DFT results

ωB97M-V//r2SCAN+rVV10 predicts that the reaction Zr(CF3COO)2* + F* + CF3COOH(g) → Zr(CF3COO)3* + HF(g) at the added Zr atom (originally bonded to 6 F) on β-phase ZrF<sub>4</sub>(100) with a single added ZrF<sub>4</sub> unit (1.54 nm² cell) (remark: not checked against measurements) has a ligand-uptake reaction energy of -0.08 eV.
ωB97M-V//r2SCAN+rVV10 gives the reaction Mn* + NMe3(g) → Mn(NMe3)* at a top Mn atom (originally bonded to 5 Cl) on (10-14) facet of MnCl<sub>2</sub> (1.58 nm² cell) (remark: not checked against measurements) a ligand-uptake reaction energy of -1.23 eV.